Calculated properties

| compound | system | functional | remark | result |
|---|---|---|---|---|
| the reaction SiBrCl2* → SiCl2* + Br* on Si-terminated hexagonal MoSi2(10-11) | - | rev-vdW-DF2 | this method missed its lab check; the surface itself rearranges | activation energy from the adsorbed reactant 0.10 eV |
| elementary step CH3CH2OH* + * → CH2CH2OH* + H* on W(110) | - | optB88-vdW//rev-vdW-DF2 | the same calculation in rev-vdW-DF2 missed its lab check | activation energy from the adsorbed reactant 0.74 eV; apparent activation barrier, referenced to the gas-phase reactant -0.27 eV |
| reaction Sc(Cp)* → Sc* + (Cp)* on Sc/Si-terminated ScSi(010) (axes c < a < b) | - | rev-vdW-DF2 | this method missed its lab check; the program warned about an electronic state; DFT didn't follow the whole path | activation energy from the adsorbed reactant 1.19 eV |
| the reaction CHCCC* → CCCC* + H* on Ru(10-15) | - | optB88-vdW//rev-vdW-DF2 | the same calculation in rev-vdW-DF2 missed its lab check | activation energy from the adsorbed reactant 0.74 eV |
| CH3OH(ads) → CH3O(ads) + H(ads) on Al-terminated γ-TiAl(110) | - | optB88-vdW//rev-vdW-DF2 | the same calculation in rev-vdW-DF2 missed its lab check | activation energy from the adsorbed reactant 0.34 eV; apparent activation barrier, referenced to the gas-phase reactant -0.39 eV |
| SiFCH3* dissociation to SiCH3* + F* on Si-terminated PtSi(011) (cell axes ordered b < a < c) | - | r2SCAN+rVV10//rev-vdW-DF2 | the same calculation in rev-vdW-DF2 missed its lab check | activation energy from the adsorbed reactant 0.51 eV |
| CH3C(C)O* -> CH3CC* + O* on RhSi(011) with the MnP structure, Si-terminated, in the b < a < c setting | - | rev-vdW-DF2 | this method missed its lab check | activation energy from the adsorbed reactant 1.56 eV |
| the reaction Ta(NH)F4* → Ta(NH)F3* + F* on N-terminated ε-TaN(10-11) | - | optB88-vdW//rev-vdW-DF2 | the same calculation in rev-vdW-DF2 missed its lab check; the barrier may be too low, as DFT didn't follow the whole path | activation energy from the adsorbed reactant 0.19 eV |
| the reaction SiClN(CH3)2* → SiN(CH3)2* + Cl* on Si-terminated Mo5Si3(110) | - | r2SCAN+rVV10//rev-vdW-DF2 | the same calculation in rev-vdW-DF2 missed its lab check | activation energy from the adsorbed reactant 0.60 eV |
| reaction NH* → H* + N* on N/Ti-terminated TiN(100) | - | r2SCAN+rVV10//rev-vdW-DF2 | the same calculation in rev-vdW-DF2 missed its lab check | activation energy from the adsorbed reactant 2.49 eV |
| cleavage of CH4* into CH3* and H* on Rh(111) with 6.0 CH3 per nm² preadsorbed | surface cell area 1.01 nm² | r2SCAN+rVV10//rev-vdW-DF2 | the same calculation in rev-vdW-DF2 missed its lab check on clean surfaces' barriers; the search may have missed a lower arrangement of the layer; the slab's lower magnetic state isn't used | activation energy from the adsorbed reactant 0.85 eV; reverse activation barrier from the separately adsorbed products 0.78 eV; apparent activation barrier, referenced to the gas-phase reactant 0.64 eV; transition-state energy relative to that on the clean surface, both referenced to the gas phase 0.27 eV |
| the reaction CH2OH* → CH2* + OH* on Ir(111) | - | r2SCAN+rVV10//rev-vdW-DF2 | the same calculation in rev-vdW-DF2 missed its lab check; further bonds break past the saddle | activation energy from the adsorbed reactant 0.79 eV |
| *AlH2F → *AlH2 + *F on RuAl(100) (Al-terminated) | - | optB88-vdW//rev-vdW-DF2 | the same calculation in rev-vdW-DF2 missed its lab check | activation energy from the adsorbed reactant 0.77 eV; apparent activation barrier, referenced to the gas-phase reactant -1.61 eV |
| the reaction CH2N* → CH2* + N* on Al/Co-terminated CoAl(110) | - | rev-vdW-DF2 | this method missed its lab check | activation energy from the adsorbed reactant 1.85 eV |
| cyclo[C(CH2CH3)CH2CH2CH2CH2CH]* + * → cyclo[C(CH2CH3)CH2CH2CH2CHCH]* + H* over Mo(110) | - | rev-vdW-DF2 | this method missed its lab check | activation energy from the adsorbed reactant 0.18 eV; apparent activation barrier, referenced to the gas-phase reactant -1.42 eV |
| decomposition of adsorbed Co(CO)2 to adsorbed Co(CO) and adsorbed CO on the Co(0001) surface | - | optB88-vdW//rev-vdW-DF2 | the same calculation in rev-vdW-DF2 missed its lab check | activation energy from the adsorbed reactant 0.29 eV |